DFT results

With DFT-PBEsol, we obtain for Sn4S6SeTe in R3m, rhombohedral (+3.6% [11-20]/[0001] shear strain) a strain-induced change in total energy of 2.436 meV/atom and a τ_shear of 0.868 GPa.
With DFT-r2SCAN, we obtain for Mg2BeZn2Te5 in I-4m2, tetragonal (ε = -2.4% along [110], all other strain components zero) a strain-induced change in total energy of 3.527 meV/atom and a uniaxial tensile stress (negative in compression) of -1.548 GPa.
With SCAN+rVV10, we obtain for SiGe4C3 in I-42m, tetragonal (+1.5% equibiaxial strain in (100)) a strain-induced change in total energy of 5.598 meV/atom and a mean in-plane normal stress in the tension-positive convention of 4.130 GPa.
With PET-OMAD-S (machine-learned potential), we obtain for MgCdRh8Zn4Si2 in I4/mmm (+3% shear strain between [001] and [100]) a strain-induced change in total energy of 3.942 meV/atom and a τ_shear of 3.123 GPa.
With rigid-ion Morse (force field), we obtain for cubic BaTiO3 in Pm-3m (-2.4% biaxial strain in the (001) plane, other dimensions held) a strain-induced change in total energy of 17.96 meV/atom and a mean in-plane normal stress in the tension-positive convention of -9.989 GPa.
Calculations on Pb4SbAsBr2 in I-4m2, tetragonal (+3% equibiaxial strain in (001)) with MS0 yield a strain-induced change in total energy of 14.73 meV/atom and a mean in-plane normal stress in the tension-positive convention of 2.370 GPa.
Calculations on TiPd3 in Pmmn, orthorhombic (ε_biax = +3% in the (001) plane, all other strains zero) with MACE-MPA-0 (machine-learned potential) yield a strain-induced change in total energy of 29.15 meV/atom and a mean in-plane normal stress in the tension-positive convention of 9.403 GPa.
With DFT-r2SCAN, we obtain for Hf6NO in P-3, trigonal (ε_biax = +2% in the (0001) plane, all other strains zero) (remark: doubtful) a strain-induced change in total energy of 15.64 meV/atom.